Computed values

formula, system, functional, remark, net Ru growth per cycle (100 °C) [atoms/nm²], net Ru growth per cycle (200 °C) [atoms/nm²]
Ru growth on Ru(0001) by thermal ALD (RuCp2 → O2 → CH3OH), "doses: 10 Pa for 2 s then 100 Pa for 10 s then 100 Pa for 10 s, with 5 s purges", a mean-field microkinetic model on rev-vdW-DF2 (worse than guessing on published processes), "this model missed its lab check; the model has no sink for the precursor's carbon, so any that stays limits growth; no growth of Ru, with solid RuO2 favoured; that may be false, as this functional puts deposition too far uphill", 0.00, 0.00